We ran PBE0-D3(BJ)//ωB97X-D3(BJ) on gaseous Si(SiH3)Cl3 (name: trichloro(silyl)silane) (remark: not checked against measurements) and found that its adiabatic electron affinity (EA_a) is 0.70 eV and its vertical photodetachment energy of the anion is 2.82 eV.